Within PBEsol, Nb3Ga (Pm-3m) (on the lattice of Nb3Si) (remark: doubtful: the k-mesh, or the interpolation on it, may be too coarse) is found to have a density of states within about 0.2 eV of the Fermi level of 1.074 states/eV per atom and a mean Fermi velocity of 3.500 10⁵ m/s. Within LDA, a freestanding sheet of ordered MoSe0.5Te1.5 (in-plane strain: +1.5%, biaxial) is found to have a density of states within about 0.2 eV of the Fermi level of 0.293 states/eV per atom, an energy relative to the unstrained cell of 5.222 meV/atom and a mean in-plane stress, positive in tension of 3.096 N/m. face-centered cubic Cu was studied in PBE+SOC, where its density of states within about 0.2 eV of the Fermi level equals 0.313 states/eV per atom and its mean Fermi velocity equals 10.75 10⁵ m/s. Experiment gives Ru (P63/mmc) a shear modulus of 172 GPa and a Young's modulus of 410 GPa (polycrystal, as cast). Within PBE, Ru (Fm-3m) is found to have a density of states within about 0.2 eV of the Fermi level of 1.055 states/eV per atom, a mean Fermi velocity of 6.951 10⁵ m/s, a shear modulus (Hill average) of 185.2 GPa, a Young's modulus (Hill average) of 462.5 GPa, an elastic constant C11 of 468.9 GPa and an elastic constant C12 of 225.7 GPa. Within PBE, monoclinic Mo2SbS2 (P2_1/m) (-3% strain applied along the [001] axis) is found to have a density of states within about 0.2 eV of the Fermi level of 0.338 states/eV per atom, an energy relative to the unstrained cell of 4.623 meV/atom and a uniaxial stress, positive in tension of -2.507 GPa. Cd5S2Se2Te (I4mm) was studied in PBEsol, where its density of states within about 0.2 eV of the Fermi level equals 0.138 states/eV per atom. monoclinic Al3Cu3Ni2 (C2/m) ((010) biaxial strain, ε∥ = +3%, ε⊥ = 0) was studied in r2SCAN+rVV10, where its density of states within about 0.2 eV of the Fermi level equals 0.341 states/eV per atom. tetragonal Ru5Nb4Ti (P4/mmm) was studied in LDA, where its density of states within about 0.2 eV of the Fermi level equals 1.005 states/eV per atom.